Simulation summary

(112̄0)-oriented wurtzite CdO surface, t_film = 7.3 Å
functional: HSEsol
theoretical electronic band gap: 1.87 eV
observed: bulk CdO (Fm-3m): optical gap = 2.5 eV

(110)-oriented chalcopyrite InCuSe₂ surface (I4̄2d, No. 122), t_film = 8.3 Å
functional: HSE06+D3(BJ)-ATM
theoretical electronic band gap: 1.45 eV
observed: bulk InCuSe2 (chalcopyrite, I-42d): band gap = 1.02 eV (approximate)